Calculated properties

compound	symmetry	functional	result
ScZr2Ru4Al	R-3m	DFT-r2SCAN	interband part of Im ε(ω) at a photon energy of 0.5 eV 78; interband part of Im ε(ω) at a photon energy of 0.75 eV 51; interband part of Im ε(ω) at a photon energy of 1 eV 31; interband part of Im ε(ω) at a photon energy of 1.25 eV 21; interband part of Im ε(ω) at a photon energy of 1.5 eV 14; interband part of Im ε(ω) at a photon energy of 2 eV 15
HfZr2In3	Cmmm	DFT-r2SCAN	interband part of Im ε(ω) at a photon energy of 3 eV 16; interband part of Im ε(ω) at a photon energy of 5 eV 12